{"compound": "BiIr₂NbS₈", "space_group": "Pmn2₁", "system": "+2% (001) biaxial strain", "method": "r2SCAN+D3(BJ)", "maximum first-shell bond length around sulfur [Å]": 2.678, "(001) out-of-plane strain [%]": -1.911}
{"compound": "SnSeTe", "space_group": "P3m1", "system": "uniaxially strained by -1.5% along [11̄00]", "method": "PBE+D3(BJ)", "mean atomic volume [Å^3/atom]": 27.0}
{"compound": "ordered Ga₀.₅Al₀.₅N", "space_group": "P3m1", "system": "applied [112̄0]–[11̄00] shear of +4.5%", "method": "MACE-MPA-0 (machine-learned potential)", "E_strain [meV atom⁻¹]": 7.425, "shear stress σs [GPa]": 4.762}
{"compound": "BaAl2SnO6", "space_group": "P4/mmm", "method": "DFT (PBE)", "mean atomic volume [Å^3/atom]": 11.1}
{"compound": "cotunnite hafnium oxide", "system": "(100) biaxial strain, ε∥ = -2.25%, ε⊥ = 0", "method": "PET-MAD-S 1.6 (machine-learned potential)", "E_strain [meV atom⁻¹]": 19.36, "avg. in-plane stress (+ = tension) [GPa]": -14.99}
{"compound": "monoclinic indium germanate", "system": "uniaxial strain ∥ [001]: +1%, transverse dimensions constant", "method": "PET-OMat-S (machine-learned potential)", "lowest optical phonon frequency at Γ (imaginary shown as negative) [cm^-1]": 40.27}
{"compound": "CoPdNi₂Ge₄", "space_group": "Pm", "method": "PET-OMat-S (machine-learned potential)", "mean atomic volume [Å^3/atom]": 14.3}
{"compound": "Fe₂CoNi₂", "space_group": "I4mm", "method": "EAM (force field)", "remark": "doubtful: it relaxed to a cell whose proportions differ from the given one's by over 8%", "K0 [GPa]": 141}
{"compound": "YHfRu₂", "space_group": "P4/mmm", "system": "(001) biaxial strain, ε∥ = -3.6%, ε⊥ = 0", "method": "MACE-MPA-0 (machine-learned potential)", "E_strain [meV atom⁻¹]": 62.26, "avg. in-plane stress (+ = tension) [GPa]": -16.28}
{"compound": "galena (PbS)", "space_group": "Fm-3m", "method": "SevenNet-0 (machine-learned potential)", "polycrystalline longitudinal sound velocity [km/s]": 3.304, "shear sound speed (polycrystalline) [km/s]": 1.764, "elastic-constant Debye temperature TD [K]": 195.2, "lab value": "longitudinal speed of sound = 3450 m/s (300 K, ultrasonic pulse-echo), transverse speed of sound = 1.91 km/s (NaCl type), Debye temperature = 227 K (200 K, calorimetric)"}
{"compound": "HfNbO₄", "space_group": "I4₁/amd", "method": "DFT (r2SCAN)", "remark": "doubtful", "DOS near EF (about ±0.4 eV) [states/eV per atom]": 0.628}
{"compound": "CdSe", "space_group": "P63mc", "method": "MACE-MPA-0 (machine-learned potential)", "formation energy per atom [eV atom⁻¹]": -0.64, "lab value": "CdSe (α, P63mc): formation enthalpy = -146.8 kJ/mol (298.15 K, Knudsen/torsion effusion)"}
{"compound": "RhCu", "space_group": "R3̄m", "method": "DFT (PBE)", "DOS near EF (about ±0.2 eV) [states/eV per atom]": 1.407, "average vF [10⁵ m/s]": 3.268, "ΔE (vs. Pmma phase) [meV atom⁻¹]": -49.66}
{"compound": "ordered Mg₀.₄Zn₀.₆O", "space_group": "Imm2", "system": "+3% (010) biaxial strain", "method": "DFT (r2SCAN)", "mean atomic volume [Å^3/atom]": 12.3}
{"compound": "Ir₂NiCuAl₄", "space_group": "Cmmm", "system": "uniaxially strained by -1.2% along [010]", "method": "DFT (LDA)", "DOS near EF (about ±0.2 eV) [states/eV per atom]": 0.275, "E_strain [meV atom⁻¹]": 0.645, "uniaxial tensile stress (negative in compression) [GPa]": -1.865}
{"compound": "HfZrS4", "space_group": "P-3m1", "system": "at 1 GPa", "method": "PBE+D3(BJ)", "lattice parameter a [Å]": 3.600, "lattice constant c [Å]": 11.28, "density [g cm⁻³]": 5.221, "average nearest-neighbour interatomic distance [Å]": 2.540, "d_min(S–first shell) [Å]": 2.533, "maximum first-shell bond length around sulfur [Å]": 2.547}